Calculated properties

With r2SCAN+D3(BJ), we obtain for TiSn2Se3S3 (R3, no. 146) (remark: doubtful: the gap is so narrow that the bands may be inverted) a mean electron mass of 0.55 electron masses.
Calculations on RuFeP4 (P2/m) with DFT (LDA) (remark: doubtful: the gap is so narrow that the bands may be inverted) yield a mean electron mass of 1.20 electron masses.
Calculations on RbCuC2 (P42/mmc, no. 131) with WC yield a mean electron mass of 0.45 electron masses.
Calculations on CsRbH2Cl4 (I422, no. 97) (0.5 GPa) with DFT-PBEsol yield a mean electron mass of 0.42 electron masses.
With GLLB-SC, we obtain for Al3N2As (Cmc21, no. 36) a mean electron mass of 0.38 electron masses.
With rSCAN, we obtain for Y2O2Te (yttrium oxytelluride) (I4/mmm, no. 139) ((110) in-plane biaxial strain of +2%) (remark: doubtful) a mean electron mass of 1.63 electron masses.
Calculations on HfPtO4 (C2/m, no. 12) with r2SCAN+D3(BJ) (remark: doubtful) yield a mean electron mass of 3.54 electron masses.
Calculations on PbZn2O3 (Immm) with MGGAC yield a mean electron mass of 0.80 electron masses.
Calculations on C6H9N3S2 (P21, no. 4) (ε_biax = +2.4% in the (001) plane, all other strains zero) with rVV10 (remark: doubtful: the cell isn't fully relaxed) yield a mean electron mass of 1.99 electron masses.
Calculations on PbMgS2 (P3m1, no. 156) (4 GPa) with DFT (r2SCAN) yield a mean electron mass of 0.51 electron masses.
With r2SCAN+D3(BJ), we obtain for C6H7NO3 (P21/m) (at 6 GPa) (remark: doubtful: two programs disagree under rVV10) a mean electron mass of 2.56 electron masses.
Calculations on C28H12F4N4O2S2 (P-1, no. 2) with r2SCAN+D3(BJ) (remark: doubtful) yield a mean electron mass of 1.86 electron masses.